crystal  symmetry  case  method  result
trigonal S3Sn2Te  P-3m1  +1% biaxial strain in the (0001) plane, other dimensions held  rVV10  elastic strain energy 2.012 meV/atom; average in-plane stress (σxx + σyy)/2 (tensile > 0) 1.204 GPa
rhombohedral GeSi  R-3m  +1% biaxial strain in the (11-20) plane  PET-OMat-S (machine-learned potential)  elastic strain energy 2.223 meV/atom; average in-plane stress (σxx + σyy)/2 (tensile > 0) 1.615 GPa
tetragonal HgMgSe2  P-4m2  +3.6% biaxial strain in the (001) plane  r2SCAN  elastic strain energy 8.772 meV/atom; average in-plane stress (σxx + σyy)/2 (tensile > 0) 1.376 GPa
rhombohedral AlAs4In3  R3m  +0.8% uniaxial strain along [11-20]  r2SCAN+D4  elastic strain energy 0.453 meV/atom; uniaxial tensile stress (negative in compression) 0.676 GPa
rhombohedral PbSSeSn  R3m  +2.4% biaxial strain in the (0001) plane, other dimensions held  PBEsol  elastic strain energy 11.22 meV/atom; average in-plane stress (σxx + σyy)/2 (tensile > 0) 2.743 GPa
Y2SiMoO8  I-4  +2.4% biaxial strain in the (001) plane, other dimensions held  PBEsol  elastic strain energy 15.78 meV/atom; average in-plane stress (σxx + σyy)/2 (tensile > 0) 8.640 GPa
monoclinic CaHf2O7Zr  C2  -1% biaxial strain in the (001) plane  PET-MAD-S 1.6 (machine-learned potential)  elastic strain energy 1.720 meV/atom; average in-plane stress (σxx + σyy)/2 (tensile > 0) -1.852 GPa
chalcopyrite CdP2Sn  -  +4.5% shear strain between [001] and [100]  PBEsol  elastic strain energy 6.494 meV/atom; σ_shear 1.846 GPa
zinc-blende MgSe  F-43m  +1.2% shear strain between [001] and [110]  r2SCAN  elastic strain energy 0.312 meV/atom; σ_shear 0.320 GPa
SrOs2O6  P-31m  +0.5% biaxial strain in the (0001) plane  r2SCAN-L  elastic strain energy 0.247 meV/atom; average in-plane stress (σxx + σyy)/2 (tensile > 0) 1.354 GPa
B4PAsSb2  R3m  -0.5% uniaxial strain along [11-20]  r2SCAN  elastic strain energy 0.313 meV/atom; uniaxial tensile stress (negative in compression) -1.316 GPa
rhombohedral In2O6SnZn  R3  -2.4% uniaxial strain along [0001]  r2SCAN+rVV10  elastic strain energy 3.718 meV/atom; uniaxial tensile stress (negative in compression) -4.117 GPa
trigonal AlAs2In5Sb4  P3m1  +2% biaxial strain in the (0001) plane  PBEsol  elastic strain energy 7.160 meV/atom; average in-plane stress (σxx + σyy)/2 (tensile > 0) 1.776 GPa
Zr2N2Se  P63/mmc  -0.5% biaxial strain in the (0001) plane  PET-OMAD-S+D3(BJ) (machine-learned potential)  elastic strain energy 0.821 meV/atom; average in-plane stress (σxx + σyy)/2 (tensile > 0) -1.843 GPa
GaAl3N2P2  Pm  +4.5% uniaxial strain along [001], other dimensions held  r2SCAN  elastic strain energy 20.30 meV/atom; uniaxial tensile stress (negative in compression) 9.518 GPa
tetragonal Ge5Si  I-4m2  +1.6% biaxial strain in the (001) plane  GFN1-xTB (tight binding)  elastic strain energy 4.015 meV/atom; average in-plane stress (σxx + σyy)/2 (tensile > 0) 1.655 GPa